DFT results

Crystal  Symmetry  System  Method  Result
V$_3$Ta$_3$B$_4$  No. 10  neutral Vac$_{\mathrm{B}}$ (site 1 of 2), calculated in a cell of 30 atoms  PBEsol  density of states N(E) averaged over approximately E$_F$ ± 0.4 eV 0.453 states/eV per atom
NbTiCN  No. 123  -  r²SCAN  density of states N(E) averaged over approximately E$_F$ ± 0.4 eV 0.382 states/eV per atom
NbTi$_2$Hf$_2$C$_2$N$_3$  No. 44  -  PBEsol  density of states N(E) averaged over approximately E$_F$ ± 0.4 eV 0.334 states/eV per atom; mixing energy relative to Hf$_2$Ti$_2$NbN$_5$ and Hf$_2$Ti$_2$NbC$_5$ in the Imm2 structure -52.74 meV atom⁻¹
W2MoNbS8  P-6m2  Sb substituting for W, 1 in 6  PBE  density of states N(E) averaged over approximately E$_F$ ± 0.4 eV 0.263 states/eV per atom